DFT results

| formula | symmetry | system | method | remark | result |
|---|---|---|---|---|---|
| rhombohedral Cd3 Hg2 S5 | R3m, rhombohedral | -3% [0001] uniaxial strain | GGA-PBEsol | without LO-TO splitting | highest-frequency Γ mode without LO–TO splitting 296 cm^-1 |
| tetragonal Al1 B1 Ta1 Ti2 | P4/mmm, tetragonal | - | LDA | - | bulk modulus B 162 GPa |
| cubic Pt7 Sn1 | Fm-3m, cubic | - | WC | - | V/N 16 Å^3/atom |
| orthorhombic Cd4 Hg1 Se1 Te4 | Imm2, orthorhombic | - | GGA-PBEsol | - | ΔHf -0.4 eV atom⁻¹ |
| monoclinic Al1 Cs1 S2 | C2/c, monoclinic | - | r²SCAN | without LO-TO splitting | highest-frequency Γ mode without LO–TO splitting 526 cm^-1 |
| triclinic Ag1 N2 Te1 | P-1, triclinic | - | rVV10 | - | harmonic mean of the directional hole effective masses 0.601 m0; Hill shear modulus 2.91 GPa; Young's modulus E in the Hill approximation 7.73 GPa; highest Γ-point phonon frequency of the simulation cell 2293 cm^-1; ν_VRH 0.329 |
| Ga2Te5 | I4/m | +0.75% uniaxial strain along [100] | GGA-PBEsol | - | V/N 30 Å^3/atom |
| monoclinic Ac2 I1 N1 Se1 | C2/m, monoclinic | - | GGA-PBEsol | - | CBM effective mass 0.33 m0 |
| monoclinic N3 Sc1 W1 | P21/m, monoclinic | - | GGA-PBEsol | - | harmonic mean of the directional hole effective masses 0.603 m0; Hill shear modulus 54.55 GPa; Young's modulus E in the Hill approximation 138.1 GPa; ν_VRH 0.266; vL (polycrystal) 5.055 km s⁻¹ |
| orthorhombic La1 Pd4 Zn1 | Cmmm, orthorhombic | -1.5% biaxial strain parallel to (100) | r²SCAN | - | V/N 18 Å^3/atom |
| rhombohedral K2 Li1 P1 | R3m, rhombohedral | - | GGA-PBEsol | - | ΔHf -0.3 eV atom⁻¹ |
| rhombohedral Ba2 La4 O7 S1 | R3m, rhombohedral | - | GGA-PBEsol | - | mean high-frequency relative permittivity 4.344; directionally averaged long-wavelength refractive index 2.084; birefringence (ne − no) 0.041 |
| orthorhombic Na1 Se1 | Cmce, orthorhombic | - | CHGNet 0.3.0+D3(BJ) (machine-learned potential) | doubtful: it relaxed to a cell whose proportions differ from the given one's by over 8% | V/N 22 Å^3/atom |
| trigonal Cs1 F6 K1 Pb1 | P3m1, trigonal | -2% biaxial strain parallel to (0001) | r²SCAN | - | total energy per atom referenced to zero strain 2.201 meV per atom; ⟨σ∥⟩ (tension positive) -0.992 GPa |
| tetragonal Ag1 Au1 Pd1 Y1 | I-4m2, tetragonal | - | r²SCAN | - | intrinsic resistivity at 300 K 17 μΩ·cm |
| tetragonal Cu3 Rh1 Ti4 | P4mm, tetragonal | - | HSE06 | - | softest optical mode frequency at q = 0 (negative if unstable) 77.03 cm^-1 |
| orthorhombic Hf4 N4 O1 S1 | Cmmm, orthorhombic | - | LDA | doubtful | CBM effective mass 0.29 m0 |
| monoclinic As3 Ca1 | C2/m, monoclinic | - | r²SCAN | - | softest optical mode frequency at q = 0 (negative if unstable) 37.24 cm^-1 |
| cubic B1 Se1 | Fm-3m, cubic | - | HSE06 | - | theoretical bandgap 0.0 eV |
| BaRaTe6 | P-4 | - | r²SCAN | - | CBM effective mass 0.72 m0 |
| triclinic Ca1 F10 Hg1 In2 | P-1, triclinic | - | LDA | doubtful | harmonic mean of the directional hole effective masses 4.526 m0 |
| Sc2AgAl | Cmcm | - | PET-OMat-S (machine-learned potential) | without LO-TO splitting | highest-frequency Γ mode without LO–TO splitting 306 cm^-1 |
| rhombohedral Au1 Ni1 Y1 Zn1 | R3m, rhombohedral | +2.25% biaxial strain parallel to (0001) | r2SCAN+SOC | - | V/N 19 Å^3/atom |
| orthorhombic In2 Sr1 | Imma, orthorhombic | - | LDA | - | mean density of states in a window of roughly ±0.4 eV centred on EF 0.413 states/eV per atom |